Q: What does PBEsol give for Ga2Te3 (Cc)?
A: The elastic Debye temperature is 187.5 K.
As measured, Ga2Te3 (zinc-blende, F-43m) has a Debye temperature of 245 K (polycrystal, from elastic constants, sound velocities).

Task: estimate the PBEsol+D3(BJ)+SOC result for Li4Cs2AsSb (Pmm2).
Answer: elastic Debye temperature 200.3 K

Q: What does PBEsol give for Mg2GeO4 (Imma)?
A: The elastic Debye temperature is 645.1 K.

Task: estimate the PET-OMat-S (machine-learned potential) result for Sc4PAsBi2 (P2/m).
Answer: elastic Debye temperature 252.9 K

Q: What does PBEsol give for Al2CO (P-4m2)?
A: The elastic Debye temperature is 812.8 K.

Task: estimate the MACE-MPA-0 (machine-learned potential) result for Ag2GeTe3 (Cmc21).
Answer: elastic Debye temperature 133.0 K

Q: What does HSE06 give for Rb2SeO2F4 (I4/mmm)?
A: The elastic Debye temperature is 183.7 K.

Q: What does PBEsol give for Ni2Nb (Cmcm)?
A: The elastic Debye temperature is 377.9 K.

Task: estimate the PBEsol result for Al3GaScN5 (Imm2).
Answer: elastic Debye temperature 677.0 K

Task: estimate the PET-OMat-S (machine-learned potential) result for B4N3P (Pm).
Answer: elastic Debye temperature 1440 K

Task: estimate the r2SCAN result for ScBaTe3 (C2/m) (remark: doubtful: it relaxed to a cell whose proportions differ from the given one's by over 8%).
Answer: elastic Debye temperature 148.7 K

Q: What does BEEF-vdW give for BiAlScLiO6 (R3)?
A: The elastic Debye temperature is 510.9 K.